TaLaSrBaO₆ [Cm] was studied in evGW0@r²SCAN, where its theoretical VBM–CBM gap equals 5.56 eV. CoFe₄Sb₄ [I4/m] was studied in r2SCAN, where its theoretical VBM–CBM gap equals 0.00 eV. Ni₅PdPtMn [P4/mmm] was studied in rSCAN, where its theoretical VBM–CBM gap equals 0.00 eV. As measured, In2O3 (Ia-3) at ambient pressure has a band gap of 2.61 eV. Within MS2, In2O3 [C2/m] (at 15 GPa) is found to have a theoretical VBM–CBM gap of 1.23 eV. Within HSE03, V₂S₃ [R3̄c] is found to have a theoretical VBM–CBM gap of 0.00 eV. Within DSH, CdPbF6 [R-3] is found to have a theoretical VBM–CBM gap of 5.51 eV. Within r2SCAN, Mn3AlTe6 [Pm] (at 1.5 GPa) is found to have a theoretical VBM–CBM gap of 0.00 eV. Within PBEsol, HfCu₂SSe₂ [C2/m] is found to have a theoretical VBM–CBM gap of 0.52 eV. Within LDA, Pt₂HfSe₆ [C2/m] is found to have a theoretical VBM–CBM gap of 0.41 eV. Within HSEsol, CSe2 [P42/mnm] (+1.5% shear strain between [110] and [001]) is found to have a theoretical VBM–CBM gap of 3.21 eV. Within rVV10, C₅Br₈F₄N₂O [C2/c] is found to have a theoretical VBM–CBM gap of 2.29 eV. UK₂O₄ [I4/mmm] was studied in AK13, where its theoretical VBM–CBM gap equals 2.01 eV. Within HSE06, Ga₄PAsSb₂ [I4̄2m] (with the lattice vectors of In₄PAsSb₂) is found to have a theoretical VBM–CBM gap of 0.00 eV. C₄H₁₂Br₂CuN₂₀ [P4nc] was studied in r²SCAN-L, where its theoretical VBM–CBM gap equals 0.89 eV. BaSrNH [Cm] (+1% biaxial strain in the (010) plane) was studied in HSE06@PBE, where its theoretical VBM–CBM gap equals 2.83 eV. Within r2SCAN, AlAg₄Sc₅ [P4/mmm] ((100) biaxial strain, ε = -0.75%) is found to have a theoretical VBM–CBM gap of 0.00 eV. Within HSE06, Ni₆Rh₃V₂Ta [C2/m] ((100) biaxial strain, ε = +1.5%) is found to have a theoretical VBM–CBM gap of 0.00 eV. Measurements on SnO2 (P42/mnm) find a band gap of 3.5 eV (n-type electrode). Within HSE06, SnO₂ [Fd3̄m] is found to have a theoretical VBM–CBM gap of 3.62 eV. Within r2SCAN, AgPt₄La [F4̄3m] is found to have a theoretical VBM–CBM gap of 0.00 eV. Within r2SCAN, Zr₃As [I4̄] (with the lattice vectors of Zr₃Sb) is found to have a theoretical VBM–CBM gap of 0.00 eV. Ba₂Si₃O₈ [P2₁] ((001) biaxial strain, ε = +0.75%) was studied in GW (G0W0 from PBEsol), where its theoretical VBM–CBM gap equals 6.70 eV. Pb₇Nb₁₀ [P3̄1m] was studied in LDA, where its theoretical VBM–CBM gap equals 0.00 eV. Al₂In₂STe₃ [P3m1] ((0001) biaxial strain, ε = -1%) was studied in r²SCANh, where its theoretical VBM–CBM gap equals 1.49 eV. Ni₅Pd₅Co₂ [C2/m] was studied in HSE06, where its theoretical VBM–CBM gap equals 0.00 eV.